DFT results

Within G0W0 from r²SCAN, Ga₂SrGeSiO₈ (No. 14) (start: r²SCAN) is found to have a lowest direct E_g^QP (G0W0 from r2SCAN) of 6.78 eV and an energy difference between the lowest direct and fundamental quasiparticle gaps (G₀W₀, r²SCAN starting point) of 0.00 eV.
Within G0W0 from r²SCAN, Ca₉SiSb₂N₂ (No. 164) (start: r²SCAN) is found to have a lowest direct E_g^QP (G0W0 from r2SCAN) of 1.32 eV and an energy difference between the lowest direct and fundamental quasiparticle gaps (G₀W₀, r²SCAN starting point) of 0.43 eV.
Within G0W0 from r²SCAN, SnGe7P16 (Pm) (start: r²SCAN) is found to have a lowest direct E_g^QP (G0W0 from r2SCAN) of 1.80 eV and an energy difference between the lowest direct and fundamental quasiparticle gaps (G₀W₀, r²SCAN starting point) of 0.00 eV.
YLa₃O₆ (No. 12) (start: r²SCAN) was studied in G0W0 from r²SCAN, where its lowest direct E_g^QP (G0W0 from r2SCAN) equals 5.94 eV and its energy difference between the lowest direct and fundamental quasiparticle gaps (G₀W₀, r²SCAN starting point) equals 0.18 eV.